At the r2SCAN+rVV10 level, a surface Ru atom (bonded to 9 Ru, and to O of the adsorbate; 0.1 Å above the adsorbate-free surface's top heavy atom; one of 4 alike) beside the adsorbed product of the step MoO2Cl2 → MoOCl2* + O* on bare Ru(0001) (coverage 0.99 per nm²) (remark: the product may have lower forms) shows a shortest bond length Ru-Ru of 2.58 Å, a longest bond length Ru-Ru of 2.82 Å and a bond length Ru-O (to the adsorbate) of 1.98 Å.